First-principles data

HSE06 + one-dimensional multiphonon theory predicts that a defect pair of a chlorine-on-carbon substitution and a vacancy on the silicon sublattice in 4H-SiC (hexagonal C site plus cubic (k) Si site, M(q = 0) = 1 μ_B, M(q = -1) = 0 μ_B) (remark: the carrier changes its orbital on the way; other routes probably dominate; such values missed their lab check badly, and real capture can be far faster) has a direct multiphonon capture cross-section at 300 K (electron capture at charge 0) of 1.4e-18 cm², a direct multiphonon capture cross-section at 150 K (electron capture at charge 0) of 1.2e-18 cm², a direct multiphonon capture cross-section at 450 K (electron capture at charge 0) of 2.4e-18 cm², a direct multiphonon capture coefficient at 300 K (electron capture at charge 0) of 2.7e-11 cm³/s and an activation energy of the capture cross-section near 300 K (electron capture at charge 0) of 0.02 eV. r2SCAN + one-dimensional multiphonon theory with HSE06 coupling predicts that C on O's site in α-Al2O3 [R-3c] (net spin 0 μB at charge +4 and 1 μB at charge +3) (remark: it has rearranged away from the named sites; the same atoms are lower as another defect; an unsure charge correction; the repulsion is overstated; such values missed their lab check badly, and real capture can be far faster) has a direct multiphonon capture cross-section at 300 K (hole capture at charge +3) of 2.6e-24 cm².